Relaxed structures from a DFT study of Pt2Si (I4/mmm); in tension along [001]

They can include metastable forms, forms that only their symmetry keeps from distorting, and reference structures, such as a clean host or a free molecule. Many lattices were held, and may come from another functional.

The crystal (Pt2Si), relaxed in r2SCAN with its tensile strain held at 1% and its other strains free:
{"group": "I4/mmm", "cell": {"a": 3.931, "c": 6.018}, "sites": [["Pt", "4d", 0, 0.5, 0.25], ["Si", "2a", 0, 0, 0]]}

The crystal (Pt2Si), relaxed in r2SCAN with its tensile strain held at 2.5% and its other strains free:
{"group": "I4/mmm", "cell": {"a": 3.914, "c": 6.108}, "sites": [["Pt", "4d", 0, 0.5, 0.25], ["Si", "2a", 0, 0, 0]]}

The crystal (Pt2Si), relaxed in r2SCAN with its tensile strain held at 5% and its other strains free:
{"group": "I4/mmm", "cell": {"a": 3.887, "c": 6.257}, "sites": [["Pt", "4d", 0, 0.5, 0.25], ["Si", "2a", 0, 0, 0]]}

The crystal (Pt2Si), relaxed in r2SCAN with its tensile strain held at 7.5% and its other strains free:
{"group": "I4/mmm", "cell": {"a": 3.863, "c": 6.406}, "sites": [["Pt", "4d", 0, 0.5, 0.25], ["Si", "2a", 0, 0, 0]]}

The crystal (Pt2Si), relaxed in r2SCAN with its tensile strain held at 10% and its other strains free:
{"group": "I4/mmm", "cell": {"a": 3.84, "c": 6.555}, "sites": [["Pt", "4d", 0, 0.5, 0.25], ["Si", "2a", 0, 0, 0]]}

The crystal (Pt2Si), relaxed in r2SCAN with its tensile strain held at 12.5% and its other strains free:
{"group": "I4/mmm", "cell": {"a": 3.82, "c": 6.704}, "sites": [["Pt", "4d", 0, 0.5, 0.25], ["Si", "2a", 0, 0, 0]]}

The crystal (Pt2Si), relaxed in r2SCAN with its tensile strain held at 15% and its other strains free:
{"group": "I4/mmm", "cell": {"a": 3.801, "c": 6.853}, "sites": [["Pt", "4d", 0, 0.5, 0.25], ["Si", "2a", 0, 0, 0]]}

The crystal (Pt2Si), relaxed in r2SCAN with its tensile strain held at 17.5% and its other strains free:
{"group": "I4/mmm", "cell": {"a": 3.784, "c": 7.002}, "sites": [["Pt", "4d", 0, 0.5, 0.25], ["Si", "2a", 0, 0, 0]]}

The crystal (Pt2Si), relaxed in r2SCAN with its tensile strain held at 20% and its other strains free:
{"group": "I4/mmm", "cell": {"a": 3.769, "c": 7.151}, "sites": [["Pt", "4d", 0, 0.5, 0.25], ["Si", "2a", 0, 0, 0]]}

The crystal (Pt2Si), relaxed in r2SCAN with its tensile strain held at 22.5% and its other strains free:
{"group": "I4/mmm", "cell": {"a": 3.753, "c": 7.299}, "sites": [["Pt", "4d", 0, 0.5, 0.25], ["Si", "2a", 0, 0, 0]]}

The crystal (Pt2Si), relaxed in r2SCAN with its tensile strain held at 25% and its other strains free:
{"group": "I4/mmm", "cell": {"a": 3.741, "c": 7.448}, "sites": [["Pt", "4d", 0, 0.5, 0.25], ["Si", "2a", 0, 0, 0]]}

The crystal (Pt2Si), relaxed in r2SCAN with its tensile strain held at 27.5% and its other strains free:
{"group": "I4/mmm", "cell": {"a": 3.73, "c": 7.597}, "sites": [["Pt", "4d", 0, 0.5, 0.25], ["Si", "2a", 0, 0, 0]]}

The crystal (Pt2Si), relaxed in r2SCAN with its tensile strain held at 30% and its other strains free:
{"group": "I4/mmm", "cell": {"a": 3.718, "c": 7.746}, "sites": [["Pt", "4d", 0, 0.5, 0.25], ["Si", "2a", 0, 0, 0]]}

The crystal (Pt2Si), relaxed in r2SCAN with its tensile strain held at 32.5% and its other strains free:
{"group": "I4/mmm", "cell": {"a": 3.706, "c": 7.895}, "sites": [["Pt", "4d", 0, 0.5, 0.25], ["Si", "2a", 0, 0, 0]]}

The crystal (Pt2Si), relaxed in r2SCAN with its tensile strain held at 35% and its other strains free:
{"group": "I4/mmm", "cell": {"a": 3.696, "c": 8.044}, "sites": [["Pt", "4d", 0, 0.5, 0.25], ["Si", "2a", 0, 0, 0]]}

The crystal (Pt2Si), relaxed in r2SCAN with its tensile strain held at 37.5% and its other strains free:
{"group": "I4/mmm", "cell": {"a": 3.685, "c": 8.193}, "sites": [["Pt", "4d", 0, 0.5, 0.25], ["Si", "2a", 0, 0, 0]]}

The crystal (Pt2Si), relaxed in r2SCAN with its tensile strain held at 42.5% and its other strains free:
{"group": "I4/mmm", "cell": {"a": 3.667, "c": 8.491}, "sites": [["Pt", "4d", 0, 0.5, 0.25], ["Si", "2a", 0, 0, 0]]}

The crystal (Pt2Si), relaxed in r2SCAN with its tensile strain held at 45% and its other strains free:
{"group": "I4/mmm", "cell": {"a": 3.66, "c": 8.64}, "sites": [["Pt", "4d", 0, 0.5, 0.25], ["Si", "2a", 0, 0, 0]]}

The crystal (Pt2Si), relaxed in r2SCAN with its tensile strain held at 47.5% and its other strains free:
{"group": "I4/mmm", "cell": {"a": 3.653, "c": 8.789}, "sites": [["Pt", "4d", 0, 0.5, 0.25], ["Si", "2a", 0, 0, 0]]}

The crystal (Pt2Si), relaxed in r2SCAN with its tensile strain held at 40% and its other strains free:
{"group": "I4/mmm", "cell": {"a": 3.676, "c": 8.342}, "sites": [["Pt", "4d", 0, 0.5, 0.25], ["Si", "2a", 0, 0, 0]]}

The crystal (Pt2Si), relaxed in PBEsol with its tensile strain held at 1% and its other strains free:
{"group": "I4/mmm", "cell": {"a": 3.918, "c": 6.004}, "sites": [["Pt", "4d", 0, 0.5, 0.25], ["Si", "2a", 0, 0, 0]]}

The crystal (Pt2Si), relaxed in PBEsol with its tensile strain held at 2.5% and its other strains free:
{"group": "I4/mmm", "cell": {"a": 3.9, "c": 6.093}, "sites": [["Pt", "4d", 0, 0.5, 0.25], ["Si", "2a", 0, 0, 0]]}

The crystal (Pt2Si), relaxed in PBEsol with its tensile strain held at 5% and its other strains free:
{"group": "I4/mmm", "cell": {"a": 3.873, "c": 6.242}, "sites": [["Pt", "4d", 0, 0.5, 0.25], ["Si", "2a", 0, 0, 0]]}

The crystal (Pt2Si), relaxed in PBEsol with its tensile strain held at 7.5% and its other strains free:
{"group": "I4/mmm", "cell": {"a": 3.847, "c": 6.39}, "sites": [["Pt", "4d", 0, 0.5, 0.25], ["Si", "2a", 0, 0, 0]]}

The crystal (Pt2Si), relaxed in PBEsol with its tensile strain held at 10% and its other strains free:
{"group": "I4/mmm", "cell": {"a": 3.824, "c": 6.539}, "sites": [["Pt", "4d", 0, 0.5, 0.25], ["Si", "2a", 0, 0, 0]]}

The crystal (Pt2Si), relaxed in PBEsol with its tensile strain held at 12.5% and its other strains free:
{"group": "I4/mmm", "cell": {"a": 3.804, "c": 6.687}, "sites": [["Pt", "4d", 0, 0.5, 0.25], ["Si", "2a", 0, 0, 0]]}

The crystal (Pt2Si), relaxed in PBEsol with its tensile strain held at 15% and its other strains free:
{"group": "I4/mmm", "cell": {"a": 3.784, "c": 6.836}, "sites": [["Pt", "4d", 0, 0.5, 0.25], ["Si", "2a", 0, 0, 0]]}

The crystal (Pt2Si), relaxed in PBEsol with its tensile strain held at 17.5% and its other strains free:
{"group": "I4/mmm", "cell": {"a": 3.767, "c": 6.985}, "sites": [["Pt", "4d", 0, 0.5, 0.25], ["Si", "2a", 0, 0, 0]]}

The crystal (Pt2Si), relaxed in PBEsol with its tensile strain held at 20% and its other strains free:
{"group": "I4/mmm", "cell": {"a": 3.753, "c": 7.133}, "sites": [["Pt", "4d", 0, 0.5, 0.25], ["Si", "2a", 0, 0, 0]]}

The crystal (Pt2Si), relaxed in PBEsol with its tensile strain held at 22.5% and its other strains free:
{"group": "I4/mmm", "cell": {"a": 3.736, "c": 7.282}, "sites": [["Pt", "4d", 0, 0.5, 0.25], ["Si", "2a", 0, 0, 0]]}

The crystal (Pt2Si), relaxed in PBEsol with its tensile strain held at 25% and its other strains free:
{"group": "I4/mmm", "cell": {"a": 3.724, "c": 7.43}, "sites": [["Pt", "4d", 0, 0.5, 0.25], ["Si", "2a", 0, 0, 0]]}

The crystal (Pt2Si), relaxed in PBEsol with its tensile strain held at 27.5% and its other strains free:
{"group": "I4/mmm", "cell": {"a": 3.711, "c": 7.579}, "sites": [["Pt", "4d", 0, 0.5, 0.25], ["Si", "2a", 0, 0, 0]]}

The crystal (Pt2Si), relaxed in PBEsol with its tensile strain held at 30% and its other strains free:
{"group": "I4/mmm", "cell": {"a": 3.697, "c": 7.728}, "sites": [["Pt", "4d", 0, 0.5, 0.25], ["Si", "2a", 0, 0, 0]]}

The crystal (Pt2Si), relaxed in PBEsol with its tensile strain held at 32.5% and its other strains free:
{"group": "I4/mmm", "cell": {"a": 3.685, "c": 7.876}, "sites": [["Pt", "4d", 0, 0.5, 0.25], ["Si", "2a", 0, 0, 0]]}

The crystal (Pt2Si), relaxed in PBEsol with its tensile strain held at 35% and its other strains free:
{"group": "I4/mmm", "cell": {"a": 3.674, "c": 8.025}, "sites": [["Pt", "4d", 0, 0.5, 0.25], ["Si", "2a", 0, 0, 0]]}

The crystal (Pt2Si), relaxed in PBEsol with its tensile strain held at 37.5% and its other strains free:
{"group": "I4/mmm", "cell": {"a": 3.662, "c": 8.173}, "sites": [["Pt", "4d", 0, 0.5, 0.25], ["Si", "2a", 0, 0, 0]]}

The crystal (Pt2Si), relaxed in PBEsol with its tensile strain held at 40% and its other strains free:
{"group": "I4/mmm", "cell": {"a": 3.654, "c": 8.322}, "sites": [["Pt", "4d", 0, 0.5, 0.25], ["Si", "2a", 0, 0, 0]]}

The crystal (Pt2Si), relaxed in PBEsol with its tensile strain held at 45% and its other strains free:
{"group": "I4/mmm", "cell": {"a": 3.639, "c": 8.619}, "sites": [["Pt", "4d", 0, 0.5, 0.25], ["Si", "2a", 0, 0, 0]]}

The crystal (Pt2Si), relaxed in PBEsol with its tensile strain held at 47.5% and its other strains free:
{"group": "I4/mmm", "cell": {"a": 3.632, "c": 8.768}, "sites": [["Pt", "4d", 0, 0.5, 0.25], ["Si", "2a", 0, 0, 0]]}

The crystal (Pt2Si), relaxed in PBEsol with its tensile strain held at 50% and its other strains free:
{"group": "I4/mmm", "cell": {"a": 3.625, "c": 8.916}, "sites": [["Pt", "4d", 0, 0.5, 0.25], ["Si", "2a", 0, 0, 0]]}

The crystal (Pt2Si), relaxed in PBEsol with its tensile strain held at 42.5% and its other strains free:
{"group": "I4/mmm", "cell": {"a": 3.646, "c": 8.471}, "sites": [["Pt", "4d", 0, 0.5, 0.25], ["Si", "2a", 0, 0, 0]]}

The crystal (Pt2Si), relaxed in RPBE with its tensile strain held at 1% and its other strains free:
{"group": "I4/mmm", "cell": {"a": 3.977, "c": 6.109}, "sites": [["Pt", "4d", 0, 0.5, 0.25], ["Si", "2a", 0, 0, 0]]}

The crystal (Pt2Si), relaxed in RPBE with its tensile strain held at 2.5% and its other strains free:
{"group": "I4/mmm", "cell": {"a": 3.96, "c": 6.2}, "sites": [["Pt", "4d", 0, 0.5, 0.25], ["Si", "2a", 0, 0, 0]]}

The crystal (Pt2Si), relaxed in RPBE with its tensile strain held at 5% and its other strains free:
{"group": "I4/mmm", "cell": {"a": 3.934, "c": 6.351}, "sites": [["Pt", "4d", 0, 0.5, 0.25], ["Si", "2a", 0, 0, 0]]}

The crystal (Pt2Si), relaxed in RPBE with its tensile strain held at 7.5% and its other strains free:
{"group": "I4/mmm", "cell": {"a": 3.91, "c": 6.502}, "sites": [["Pt", "4d", 0, 0.5, 0.25], ["Si", "2a", 0, 0, 0]]}

The crystal (Pt2Si), relaxed in RPBE with its tensile strain held at 10% and its other strains free:
{"group": "I4/mmm", "cell": {"a": 3.887, "c": 6.653}, "sites": [["Pt", "4d", 0, 0.5, 0.25], ["Si", "2a", 0, 0, 0]]}

The crystal (Pt2Si), relaxed in RPBE with its tensile strain held at 12.5% and its other strains free:
{"group": "I4/mmm", "cell": {"a": 3.867, "c": 6.805}, "sites": [["Pt", "4d", 0, 0.5, 0.25], ["Si", "2a", 0, 0, 0]]}

The crystal (Pt2Si), relaxed in RPBE with its tensile strain held at 15% and its other strains free:
{"group": "I4/mmm", "cell": {"a": 3.848, "c": 6.956}, "sites": [["Pt", "4d", 0, 0.5, 0.25], ["Si", "2a", 0, 0, 0]]}

The crystal (Pt2Si), relaxed in RPBE with its tensile strain held at 17.5% and its other strains free:
{"group": "I4/mmm", "cell": {"a": 3.831, "c": 7.107}, "sites": [["Pt", "4d", 0, 0.5, 0.25], ["Si", "2a", 0, 0, 0]]}

The crystal (Pt2Si), relaxed in RPBE with its tensile strain held at 20% and its other strains free:
{"group": "I4/mmm", "cell": {"a": 3.817, "c": 7.258}, "sites": [["Pt", "4d", 0, 0.5, 0.25], ["Si", "2a", 0, 0, 0]]}

The crystal (Pt2Si), relaxed in RPBE with its tensile strain held at 22.5% and its other strains free:
{"group": "I4/mmm", "cell": {"a": 3.802, "c": 7.409}, "sites": [["Pt", "4d", 0, 0.5, 0.25], ["Si", "2a", 0, 0, 0]]}

The crystal (Pt2Si), relaxed in RPBE with its tensile strain held at 25% and its other strains free:
{"group": "I4/mmm", "cell": {"a": 3.791, "c": 7.561}, "sites": [["Pt", "4d", 0, 0.5, 0.25], ["Si", "2a", 0, 0, 0]]}

The crystal (Pt2Si), relaxed in RPBE with its tensile strain held at 27.5% and its other strains free:
{"group": "I4/mmm", "cell": {"a": 3.781, "c": 7.712}, "sites": [["Pt", "4d", 0, 0.5, 0.25], ["Si", "2a", 0, 0, 0]]}

The crystal (Pt2Si), relaxed in RPBE with its tensile strain held at 30% and its other strains free:
{"group": "I4/mmm", "cell": {"a": 3.766, "c": 7.863}, "sites": [["Pt", "4d", 0, 0.5, 0.25], ["Si", "2a", 0, 0, 0]]}

The crystal (Pt2Si), relaxed in RPBE with its tensile strain held at 32.5% and its other strains free:
{"group": "I4/mmm", "cell": {"a": 3.755, "c": 8.014}, "sites": [["Pt", "4d", 0, 0.5, 0.25], ["Si", "2a", 0, 0, 0]]}

The crystal (Pt2Si), relaxed in RPBE with its tensile strain held at 35% and its other strains free:
{"group": "I4/mmm", "cell": {"a": 3.745, "c": 8.165}, "sites": [["Pt", "4d", 0, 0.5, 0.25], ["Si", "2a", 0, 0, 0]]}

The crystal (Pt2Si), relaxed in RPBE with its tensile strain held at 40% and its other strains free:
{"group": "I4/mmm", "cell": {"a": 3.726, "c": 8.468}, "sites": [["Pt", "4d", 0, 0.5, 0.25], ["Si", "2a", 0, 0, 0]]}

The crystal (Pt2Si), relaxed in RPBE with its tensile strain held at 42.5% and its other strains free:
{"group": "I4/mmm", "cell": {"a": 3.718, "c": 8.619}, "sites": [["Pt", "4d", 0, 0.5, 0.25], ["Si", "2a", 0, 0, 0]]}

The crystal (Pt2Si), relaxed in RPBE with its tensile strain held at 45% and its other strains free:
{"group": "I4/mmm", "cell": {"a": 3.711, "c": 8.77}, "sites": [["Pt", "4d", 0, 0.5, 0.25], ["Si", "2a", 0, 0, 0]]}

The crystal (Pt2Si), relaxed in RPBE with its tensile strain held at 37.5% and its other strains free:
{"group": "I4/mmm", "cell": {"a": 3.734, "c": 8.317}, "sites": [["Pt", "4d", 0, 0.5, 0.25], ["Si", "2a", 0, 0, 0]]}
